{"compound": "m-HfO2", "system": "Bi incorporated on the Hf sublattice (BiHf), charge -1, atom: Hf with 7 O at 1.99 to 2.25 Å, 3.9 Å from the defect", "method": "r2SCAN", "ground-state q_Bader(Hf) [e]": 2.63, "defect-induced change in the Bader charge on hafnium [e]": -0.02}